Simulation summary

Calculations on LaNb3O9 [C2/m, monoclinic] with r²SCAN+rVV10 yield a net magnetization of 0.00 Bohr magnetons per atom. With r²SCAN+rVV10, we obtain for GeS2F12 [Pnnm, orthorhombic] a net magnetization of 0.00 Bohr magnetons per atom. With r²SCAN, we obtain for Ni3RhGa4 [P4/mmm, tetragonal] a net magnetization of 0.00 Bohr magnetons per atom. With HSE06+D3, we obtain for copper monofluorophosphate [P-1, triclinic] a net magnetization of 0.00 Bohr magnetons per atom. Calculations on Ta3VSe6 [P6322, hexagonal] with r²SCAN+rVV10 (remark: the magnetic order is undecided) yield a net magnetization of 0.00 Bohr magnetons per atom. Calculations on NbZn2Al [P4/mmm, tetragonal] with r²SCAN yield a net magnetization of 0.00 Bohr magnetons per atom. Calculations on LuGaO3 [P63cm, hexagonal] with r²SCAN+rVV10 yield a net magnetization of 0.00 Bohr magnetons per atom. With r²SCAN, we obtain for Ni2Se [Cmcm, orthorhombic] (remark: the magnetic order is undecided) a net magnetization of 0.00 Bohr magnetons per atom. Calculations on Rb5Sb2As2 [C2/m] with r²SCAN yield a net magnetization of 0.00 Bohr magnetons per atom. Calculations on Dy5AuTl4 [P4/mmm, tetragonal] with r²SCAN (remark: 4f moments left out; the magnetic order is undecided) yield a net magnetization of 0.04 Bohr magnetons per atom. Calculations on Na2Ba3 [I4/mmm, tetragonal] with r²SCAN+rVV10 yield a net magnetization of 0.00 Bohr magnetons per atom. With r²SCAN, we obtain for Ti4CrBi2 [I4/mcm, tetragonal] a net magnetization of 0.03 Bohr magnetons per atom. With r²SCAN, we obtain for Ru3SnC [Pm-3m, cubic] a net magnetization of 0.00 Bohr magnetons per atom. Calculations on hexagonal praseodymium(III) oxide with r²SCAN+rVV10 (remark: 4f moments left out) yield a net magnetization of 0.00 Bohr magnetons per atom. Calculations on stillwellite-(Ce) (CeSiBO5) with r²SCAN+rVV10 (remark: the magnetic order is undecided) yield a net magnetization of 0.12 Bohr magnetons per atom. Calculations on LiSbTeO6 [P-31c] with r²SCAN yield a net magnetization of 0.00 Bohr magnetons per atom. Calculations on Dy3Cu3Sb4 [I-43d, cubic] with HSE (remark: 4f moments left out) yield a net magnetization of 0.00 Bohr magnetons per atom. Calculations on BaSe2S [P-421m, tetragonal] with r²SCAN yield a net magnetization of 0.00 Bohr magnetons per atom. With r²SCANh, we obtain for Mg2Zr3O8 [P63mc, hexagonal] a net magnetization of 0.00 Bohr magnetons per atom. Calculations on ordered W0.625Mo0.375 [P4/mmm, tetragonal] with r²SCAN yield a net magnetization of 0.00 Bohr magnetons per atom. With r²SCAN+rVV10, we obtain for TaNbW [Fmm2, orthorhombic] a net magnetization of 0.00 Bohr magnetons per atom. With HSE, we obtain for wurtzite gallium arsenide [P63mc, hexagonal] a net magnetization of 0.00 Bohr magnetons per atom. With r²SCAN, we obtain for La3ErO6 [R-3, rhombohedral] (remark: 4f moments left out) a net magnetization of 0.00 Bohr magnetons per atom. Calculations on HfZr4N4 [I4/m, tetragonal] with r²SCAN yield a net magnetization of 0.00 Bohr magnetons per atom.